Calculated properties

r2SCAN+rVV10 gives octafluorocyclobutane adsorbed on fluorinated α-Al2O3(0001), with 15.3 bridging F per nm² (coverage 0.73 per nm², intact) an adsorbate charge state from Bader charge analysis (net charge, electron gain negative) of 0.00 e and a vacuum energy level shift on adsorption of 0.00 eV.